crystal	symmetry	functional	remark	result
LiAsTe2	R-3m	r2SCAN	-	density 5.43 g/cm³; energy above competing phases 67 meV/atom; cohesive energy 2.63 eV/atom
LiTl2GaF6	R-3m	HSE06	-	calculated least direct gap 6.03 eV
Hf3O4F4	Cmmm	HSE06	-	calculated least direct gap 6.18 eV; calculated band gap with spin-orbit coupling 5.88 eV; density 7.50 g/cm³; energy above competing phases 1 meV/atom
Cd2SbI	R-3m	r2SCAN+rVV10	-	volume 29.5 Å³ per atom
KAg	Fm-3m	r2SCAN+rVV10	-	calculated band gap 1.03 eV
NaBeF3	P21	HSE06	-	calculated least direct gap 9.65 eV
BaRhH2	Cmcm	r2SCAN+rVV10	-	formation energy -0.45 eV per atom
OsP	Pnma	r2SCAN	-	volume 14.1 Å³ per atom
LiCa3NbN4	P-1	r2SCAN with independent particles and HSE06's gap	-	electronic permittivity by independent particles 5.32; Abbe number 12.9; spread of the onset of absorption between polarisations 0.16 eV; limiting solar efficiency of a film 500 nm thick 2.0 %; absorption coefficient at 589 nm 0.00 per μm
Au4Pb	I4/m	r2SCAN	-	formation energy 0.04 eV per atom
Y2Ni2Ga7Ge	I4mm	r2SCAN	-	width of the hyperbolic range of photon energy 0.00 eV; chroma C* 3; lightness L* 82; redness a* -2; yellowness b* 3; least plasma energy over polarisations 2.18 eV
Pt2H	P-4m2	r2SCAN+rVV10	-	calculated band gap 0.00 eV
Pd2CuH2	I4/mmm	linear response in r2SCAN	-	electron-phonon coupling λ 0.56
NbS2ICl	Cm	r2SCAN+rVV10	-	calculated band gap 0.52 eV
Cs4Na3Ac7O14	P3m1	r2SCAN	without LO-TO splitting	highest zone-center phonon frequency 485 cm⁻¹
ScTiTaO6	P42nm	r2SCAN	-	density 6.02 g/cm³; cohesive energy 7.15 eV/atom